DFT results

* elementary step cyclo[C(C(C)(CH₃))CHCHC(CH₂)CHCH]* -> cyclo[C(C(C)(CH₃))CHCHC(CH)CHCH]* + H* on the Ru(101̄1) surface: rev-vdW-DF2 C-H distance in the transition state (breaking bond) 1.66 Å, magnitude of the transition state's imaginary frequency (rigid slab) 881 cm-1, net Bader charge on the adsorbate in the transition state -1.17 e, zero-point correction to the forward barrier -0.14 eV
* CH₃CO* dissociation to CH₂CO* + H* at the (211) surface of iridium: rev-vdW-DF2 C-H distance in the transition state (breaking bond) 1.49 Å, magnitude of the transition state's imaginary frequency (rigid slab) 868 cm-1, net Bader charge on the adsorbate in the transition state -0.20 e, zero-point correction to the forward barrier -0.17 eV
* CH₃C(CH₂)CH₃* dissociation to CH₃C(CH₂)CH₂* + H* at the (111) surface of molybdenum: rev-vdW-DF2 C-H distance in the transition state (breaking bond) 1.50 Å, magnitude of the transition state's imaginary frequency (rigid slab) 912 cm-1, net Bader charge on the adsorbate in the transition state -0.88 e, zero-point correction to the forward barrier -0.12 eV
* reaction CH₂C(O)CHC(CH₂)O* + O* → CH₂C(O)CHC(CH)O* + OH* on the Rh(211) surface: rev-vdW-DF2 C-H distance in the transition state (breaking bond) 1.61 Å, H-O distance in the transition state (forming bond) 1.11 Å, magnitude of the transition state's imaginary frequency (rigid slab) 751 cm-1, net Bader charge on the adsorbate in the transition state -1.41 e, zero-point correction to the forward barrier -0.16 eV